First-principles data

With r2SCAN, we obtain for an O atom (bonded to 3 In and 1 Zn; 3.10 Å from the defect) at an O vacancy holding one H (charge +1; as H on metal; the missing O was bonded to 2 In, 1 Ga and 1 Zn; nearest metals In at 2.0 Å, In at 2.2 Å, Ga at 2.3 Å, Zn at 2.9 Å and Ga at 3.3 Å) in amorphous In-Ga-Zn oxide (In:Ga:Zn = 3:1:2) (remark: not checked against measurements; a learned potential made the glass; without the cell's charged background, about 0.2 eV higher per unit of positive charge; with the core hole its sign may differ) an initial-state O 1s binding-energy shift (relative to its element's mean in the defect-free film) of -0.18 eV and an initial-state O 1s binding-energy shift (relative to the same atom without the defect) of -0.28 eV.
With PBEsol, we obtain for lanthanum-doped wurtzite Al0.75Sc0.25N (16.7% of cation sites) ((0001) thin film under -2% biaxial strain, one quasirandom Al28Sc12La8N48 supercell) (remark: the same calculation in r2SCAN+rVV10 missed its lab check) an optical permittivity perpendicular to c of 6.28 and an optical permittivity along c of 6.42.
With r²SCAN+rVV10, we obtain for V_O near the interface of amorphous HfO2 deposited on monolayer WS2 (6.1 Å deep in the a-HfO2 layer measured from interface 1, bonded to 3 Hf) (remark: one site in one model; shallow levels aren't counted; includes a wider rearrangement of the stack; a lower structure may be missing) a stable charge across the gap of monolayer WS2 of 2 e.
With r²SCAN+rVV10, we obtain for RuO4 adsorbed on Ru(0001), with a quarter layer of O in hcp hollows (2×2) (coverage 0.99 per nm², intact) (remark: partly dissociated, with a bond stretched by over 18%; at best metastable, as a reacted form is lower in r2SCAN+rVV10) a deformation energy of the surface of 0.37 eV, a deformation energy of the adsorbate of 5.26 eV, an interaction energy of the deformed adsorbate and surface of -9.40 eV, a nonlocal dispersion term of the adsorption energy of -0.60 eV, a zero-point energy change on adsorption of -0.02 eV and a highest harmonic wavenumber of the adsorbate of 981 cm-1.
Calculations on an unsupported 6-cation-layer (001) slab cleaved from ferroelectric o-Hf0.5Zr0.5O2 (Pca21) (polarization along c, Hf and Zr on alternating planes, (1×2) surface cell of 53 Å² with 2 OH⁻ bound to the positive side and 2 H⁺ to the negative side) with r²SCAN+rVV10 (remark: not checked against measurements; sensitive to the arrangement of H; the k-mesh can miss a band edge) yield an electron affinity (from the bulk band edge, polarization's positive face) of 2.20 eV and an electron affinity (from the bulk band edge, polarization's negative face) of 1.24 eV.
With HSE06 at r²SCAN's lattice, we obtain for a B-on-Mg substitution adjacent to a B-on-Mg substitution in rock-salt magnesia (charge 0, C2 symmetry, local vibrational mode: the 3rd highest of 6, shared by the defect's B and B) (remark: its lab check passed, but had no case like this; the structure may be metastable in r2SCAN) a harmonic wavenumber of 846 cm-1.
With HSE06, we obtain for tetragonal (P42/nmc) ZrO2 doped with Mo on 6.25% of the cation sites and charge-compensating vacancies on 3.12% of the cation sites (zero stress, one Zr29Mo2O64 special quasirandom structure (SQS)) (remark: not checked against measurements; the tetragonal cell is distorted, and is tetragonal only on average) a calculated band gap (counting any defect levels) of 3.8 eV.
Calculations on the gas-phase reaction B(NEtMe)3 + NH3 → B(NH2)(NEtMe)2 + HNEtMe with CCSD(T)//PBE0-D3(BJ) (remark: not checked against measurements) yield a reaction enthalpy at 298 K of 2.3 kJ/mol.